Computed values

[r²SCAN molecular dynamics] MgO (space group Fm-3m), recoiling O atom, bonded to 6 Mg, 184-atom cell at 0 K, kicked about 3° off [100], 3° from pointing at a bonded neighbour, on a line that passes 0.1 Å from the Mg atom 2.1 Å ahead: maximum displacement of the primary knock-on atom after a recoil of 11.9 eV = 0.87 Å, maximum displacement of the primary knock-on atom after a recoil of 20.6 eV = 1.00 Å, maximum displacement of the primary knock-on atom after a recoil of 29.7 eV = 1.10 Å, maximum displacement of the primary knock-on atom after a recoil of 42.8 eV = 1.20 Å, maximum displacement of the primary knock-on atom after a recoil of 61.6 eV = 1.31 Å, maximum displacement of the primary knock-on atom after a recoil of 74 eV = 1.37 Å
[LAK on r²SCAN geometries] a-InGaZnO (In:Ga:Zn = 1:4:1), Ga atom (bonded to 4 O; 2.27 Å from the defect) at interstitial H (charge +1; as a hydroxyl; nearest metals Ga at 2.3 Å, Zn at 2.5 Å, Ga at 2.5 Å, Ga at 2.5 Å and Zn at 2.8 Å) (remark: such values missed their lab check; a learned potential made the glass): NQCC C_Q for Ga-71 = 24.8 MHz
[PBEsol (partly with r²SCAN force constants) + T-matrix and Boltzmann transport] Ge-I, point defect Ru_Ge, neutral, 1e20 defects/cm³ (remark: the same calculation in r2SCAN missed its lab check; from a small supercell, whose images affect the defect strongly; the host's gap nearly or wholly closes in this functional; sensitive to a small gap between the defect's levels): mean inverse phonon lifetime at 0.5 THz from defect-induced force-constant changes alone = 0.020 ns⁻¹, mean inverse phonon lifetime at 1 THz from defect-induced force-constant changes alone = 0.41 ns⁻¹, mean inverse phonon lifetime at 1.5 THz from defect-induced force-constant changes alone = 4.8 ns⁻¹, mean inverse phonon lifetime at 2 THz from defect-induced force-constant changes alone = 46 ns⁻¹, mean inverse phonon lifetime at 3 THz from defect-induced force-constant changes alone = 55 ns⁻¹, mean inverse phonon lifetime at 4 THz from defect-induced force-constant changes alone = 3.8 ns⁻¹
[r²SCAN with HSE06 band edges + a hydrogenic model with r²SCAN's band mass] β-MoSi2 (space group P6_222, #180), point defect Bi_Si (remark: an unsure finite-size correction; spin-orbit coupling matters here, and is left out; this method missed its lab check): transition level ε(1+/0) measured from the VBM = 0.54 eV, transition level ε(1+/0) measured down from the CBM = 0.00 eV
[r²SCAN+rVV10] a-Si:H with 10 at.% H (H12Si108 model), reaction Si-Si + NH3 → Si-NH2 + H-Si of one molecule with one Si-Si bond, at one 2.36 Å bond picked as typical, with the attacked Si bonded to 4 Si, and the leaving Si to 4 Si at angles of 88°, 102° and 111° to the bond, in the product (remark: a learned potential made the glass; other bonds change too; the search may have missed a lower form): distance between the attacked and leaving Si atoms = 3.34 Å, distance between the attacked Si and the N of the molecule = 1.93 Å, distance of the transferred hydrogen atom from the molecule's nitrogen atom = 2.49 Å, r(leaving Si···transferred H) = 1.55 Å
[HSE06 ΔSCF on r²SCAN geometries] low-density amorphous InGaZnO4 (5.53 g/cm³), Ga atom (neighbours O at 1.82, 1.82, 1.85 and 1.91 Å; nearest metal In at 2.99 Å; 2.52 Å from the defect) at interstitial H (charge +1; as a hydroxyl; nearest metals Zn at 2.4 Å, Ga at 2.5 Å, Ga at 2.5 Å, In at 2.6 Å and In at 3.0 Å) (remark: not checked against measurements; a learned potential made the glass; without the cell's charged background, about 0.2 eV higher per unit of positive charge): Ga 2p BE shift vs. mean Ga BE of the defect-free film = 0.75 eV
[HSE06 on r²SCAN geometries] amorphous Ga2O3, O atom (bonded to 3 Ga; 1.73 Å from the defect) at interstitial H (charge +1; as a hydroxyl; nearest metals Ga at 2.4 Å, Ga at 2.5 Å, Ga at 2.5 Å, Ga at 2.7 Å and Ga at 2.8 Å) (remark: such values missed their lab check; a learned potential made the glass): ¹⁷O quadrupolar coupling constant C_Q = 5.45 MHz
[r²SCAN+rVV10] α-cristobalite SiO2(101) with 4.9 single silanols per nm², reaction O-Ta(NMe2)4* + H2O → O-Ta(NMe2)3(OH)* + HNMe2 (co-reactant's ligand exchange; following O-H* + Ta(NMe2)5 → O-Ta(NMe2)4* + HNMe2; the grafted Ta is bonded to one O of the surface), 1.63 nm² cell: d(Ta-O) of the new bond, product = 1.91 Å